Ge, complex formed by oxygen at an interstitial site and substitutional nitrogen, at the measured lattice, charge 0, C1 symmetry, local vibrational mode: the highest of 4, an asymmetric Ge-O-Ge stretch
functional: DFT-r2SCAN
remark: the cell may be too small
harm. freq.: 837 cm^-1
harmonic frequency calculated in the 64-atom host supercell with one k-point: 848 cm^-1
¹⁸O-labelled mode wavenumber in the harmonic approximation (label replacing the ¹⁶O of the defect): 794 cm^-1

Si(NH2)2(OH)-NHSiH3 + H3O⁺ acid hydrolysis reaction in water (Si–N cleavage, silicon nitride cluster model), plus 4 explicit H2O, etchant conc. 1 M, proceeding associatively
functional: PBE0-D3(BJ)/SMD//B3LYP-D4
remark: this method missed its lab check; probably overstates the barrier, as another protonated group would leave first; ωB97M-V's Si-N barriers are far below those from measured etch rates
overall free-energy barrier ΔG‡ (25 °C, largest climb from the reactants or any earlier minimum): 58.6 kJ mol⁻¹
log10 of the per-bond transition state theory rate in s⁻¹ at 25 °C in 1 M etchant: 2.5

N on O's site near the interface of SiO2 on Si(001), 1.3 Å into the amorphous SiO2 from interface 2, at a site bonded to 2 Si, Fermi level at the VBM of Si, against N2 molecules and O2 molecules
functional: HISS
remark: one site in one model; includes a wider rearrangement of the stack; not checked against measurements
formation energy for a defect charge of +1: 5.39 eV
formation energy for a defect charge of 0: 4.92 eV
formation energy for a defect charge of -1: 4.95 eV

thermal Pt ALD on Pt(111) with [Pt(CH3)2(cod)] as precursor and O2 as co-reactant, doses: 10 Pa for 2 s then 100 Pa for 10 s, with 5 s purges, cod: 1,5-cyclooctadiene
functional: a mean-field microkinetic model on r2SCAN+rVV10//rev-vdW-DF2 (worse than guessing on published processes)
remark: this model missed its lab check; the precursor already loosens a ligand as it lands; the model has no sink for the precursor's carbon, so any that stays limits growth; no sign that the precursor is stable
maximum ALD window temperature in a 50–400 °C scan: 400 °C

the aqueous reaction SiF3(CH2SiH3) + S(O)2(OH)(OOH) → SiF3(OCH2SiH3) + H2SO4, undissociated molecules at 1 mol/L in pure water, no explicit solvent
functional: ωB97M-V/C-PCM//B3LYP-D4
remark: checked against only a few measurements
ΔG at 25 °C: -314.4 kJ mol⁻¹

step Al(CH3)2Cl* → Al(CH3)2* + Cl* on Cl-precovered IrAl(110) (Al/Ir termination, 7.8 Cl nm⁻²), supercell area of 1.02 nm²
functional: r2SCAN+rVV10//rev-vdW-DF2
remark: the same calculation in rev-vdW-DF2 missed its lab check on clean surfaces' barriers; the layer rearranges into a higher form than its reference, and a lower one may exist; no saddle was found on the path
apparent activation energy along the proposed path, relative to the reactant in the gas phase: 1.63 eV

bare rutile GeO2(110), ordered monolayer of the phosphonic acid C8H19O3P (R-PO(OH)2 → RPO3H* + H*, R = octyl, H* on a surface anion)
functional: r2SCAN+rVV10 on rev-vdW-DF2 geometries
remark: this kind of calculation missed its lab check; sensitive to the slab's thickness; at one density or more, not every molecule is bonded to the surface; at one density or more, a proton has passed between the heads, so the equation gives their average form
surface density that minimises the energy per adsorbed molecule (2.8, 3.74 and 4.2 compared): 2.80 molecules/nm²

Zr diffusion along the (10-11)[1-210] symmetric tilt grain boundary in hcp Ru
functional: DFT-r2SCAN
remark: this method missed its lab check
segregation energy referenced to the solute's lowest-energy site in bulk Ru (negative values favor segregation): -0.59 eV

4H-SiC [P6_3mc], complex formed by oxygen at an interstitial site and a scandium dopant on a silicon site, 4H polytype, charge -1, Cs symmetry, local vibrational mode: the highest of 3, an asymmetric C-O-Si stretch
functional: DFT-r2SCAN
isotopic shift in harmonic frequency when the defect's ¹⁶O is replaced by ¹⁸O: -38.8 cm^-1
harmonic wavenumber shift on replacing ¹²C with ¹³C at a neighboring site 1.41 Å from the defect O atom: -15.9 cm^-1

vapor-phase GeH2 insertion into a bond of TiCl4 producing Ti(GeH2Cl)Cl3
functional: ωB97X-D3(BJ)
remark: the bond is only partly broken in the product
Hirshfeld atomic charge q(Ti) in the product: 0.30 e
Hirshfeld atomic charge q(Ge) in the product: 0.26 e

Ti5Si3 [P6_3/mcm], complex formed by a titanium monovacancy and carbon at an interstitial site, one Ti removed from the 4d site
functional: LAK + defect scattering theory
remark: not checked against measurements; only the initial slope, as a whole at.% may add far less; only metastable, as the same atoms are lower as a pair
isotropic average of the dilute-limit defect resistivity per at.%: 125 μΩ cm per at.%

W-substituted rutile GeO2 (P42/mnm) ([W] = 1.5×10²¹ cm⁻³, 4.17% of Ge sites), neutral dopant array, unrelaxed cell (undoped r2SCAN lattice), site symmetry mmm, SOC off
functional: DFT-r2SCAN
remark: the same calculation in HSE06 missed its lab check; another form is close in energy, and other methods may prefer it; the band is ill-defined, so it's taken as rigid; dopant states pin the Fermi level, so the carrier count is an estimate
E_F − E_VBM: 2.858 eV
upward shift of the absorption onset energy: 0.426 eV

In on P's site near the interface of pseudomorphic In0.5Ga0.5As on InP(001), 8.1 Å into the InP from interface 1, at a site bonded to 4 In
functional: DFT-HSE06
remark: one site in one model; this method missed its lab check
Fermi contact coupling of 115In at the atom carrying the most spin, charge state 0: -143.2 MHz

clean GaAs(110), strained by −1.5% in its plane, reaction AsH3(g) → AsH2* + H* (dissociative adsorption; AsH2 goes to the Ga atom and H to the As atom) at two bonded surface atoms (bare Ga and bare As), 1.31 nm² cell
functional: HSE06-D3(BJ)//r2SCAN+rVV10
remark: r2SCAN+rVV10 missed its lab check on barriers
activation energy with respect to the adsorbed reactant: 1.27 eV
E_TS relative to separated reactants: 0.44 eV
activation energy of the reverse reaction: 0.76 eV

a single Bi adatom on Si(100)-(2×1), with one H on each dimer atom
functional: rev-vdW-DF2
remark: the same calculation in r2SCAN+rVV10 missed its lab check on barriers
hopping barrier along the easiest diffusion direction: 1.705 eV

gas-phase abstraction Cu(hfac)(cod) + H → Cu(cyclo[CH2CH2CHCHCH2CHCHCH])(hfac) + H2, cod: 1,5-cyclooctadiene, hfac: hexafluoroacetylacetonate
functional: transition-state theory with Eckart tunneling on ωB97M-V//ωB97X-D3(BJ)
remark: not checked against measurements
log10 k_HPL at 100 °C (k in cm³/molecule/s): -13.4
log10 k_HPL at 200 °C (k in cm³/molecule/s): -12.9
log10 k_HPL at 300 °C (k in cm³/molecule/s): -12.5
log10 k_HPL at 400 °C (k in cm³/molecule/s): -12.2